compound & case & functional & remark & log10 θeq of the intact molecule at 250 °C, neglecting reactions \\
\hline
amorphous SiO2 surface bearing 4.1 OH groups per nm² & bis(ethylcyclopentadienyl)ruthenium adsorbed on a full inhibitor layer of (3-aminopropyl)triethoxysilane (bound by APTES + H* → SiC7H18NO2* + C2H6O; 1.4 per nm²), less one molecule per cell,, A = 1.45 nm², P = 10 Pa & transition-state theory on optB88-vdW//r2SCAN+rVV10 & not checked against measurements; one patch of a glass that a learned potential made; the slab has a lower form; with estimated vibrations & -0.9 \\